Simulation summary

ordered Mg0.5Zn0.5O in R-3m by PBEsol+U => volume 9.2 Å³/atom
YBCO (YBa2Cu3O7), +1.5% shear strain between [010] and [100] by r2SCAN => theoretical band gap 0.00 eV